Formula, Symmetry, Functional, Phonon-limited resistivity at 300 K [μΩ cm]
IrSrGe3, I4mm, r²SCAN, 28.0
Ga2Au2Sr, P4/nmm, PBEsol+SOC, 35.0
Sn4RuLi, I4/mcm, r²SCAN, 38.0
ordered YTa0.5Nb0.5Si, P-4m2, PBEsol, 35.0
YMgPd, P-62m, r²SCAN, 57.0
CuEuSb, P6_3/mmc, PBEsol, 34.0
ordered Hf0.125Ti0.875N, Fm-3m, r²SCAN, 22.0
Ag2EuSi2, I4/mmm, PBEsol, 12.0
RhNi2La4, Fdd2, r²SCAN, 330.0
NbPSe, Immm, r²SCAN, 55.0
Zr2Ni21B6, Fm-3m, r²SCAN, 27.0
YHf2N3, P-3m1, r²SCAN, 15.0